triclinic ordered Ag2ZnSiSe2.5S1.5 [P1, no. 1] | GGA-PBEsol | bulk modulus 63 GPa
rhombohedral PbSnScLiO6 [R3, no. 146] | SevenNet-l3i5 (machine-learned potential) | bulk modulus 112 GPa